## magnesium-doped InP (F-43m) with a dopant concentration of 6.1×10²⁰ atoms/cm³ (3.12% of the indium replaced), periodic impurity array (q = 0), undoped r2SCAN+rVV10 latt. params., w/o SOC
r2SCAN meta-GGA results
remark: not checked against measurements
number of valence-band holes per acceptor: 1

## 2H-WSe2:Nb (P63/mmc, [Nb] = 6.7×10²⁰ cm⁻³, 4.17% of W sites), bulk layered material, ordered neutral dopants, lattice constants fixed at pristine r2SCAN+rVV10 values, SOC neglected
LAK on r2SCAN+rVV10 geometries results
remark: not checked against measurements
number of valence-band holes per acceptor: 1

## Si3Ge (space group P-4m2) in which B replaces 2.08% of the Si atoms (7.5×10²⁰ cm⁻³), ordered alloy, periodic array of neutral dopants, site beside 4 Si, at the undoped r2SCAN lattice, site symmetry -42m, no spin-orbit coupling
TASK on r2SCAN geometries results
remark: not checked against measurements; another form is close in energy, and other methods may prefer it
number of valence-band holes per acceptor: 1

## heavily doped Ge (Fd-3m) with Ga substituting for 1.85% of the host atoms (8.1×10²⁰ cm⁻³), non-SOC calculation, ordered array of neutral impurities, host at its undoped r2SCAN lattice constants, conduction band edge defined at L
r2SCAN meta-GGA results
remark: not checked against measurements
number of valence-band holes per acceptor: 1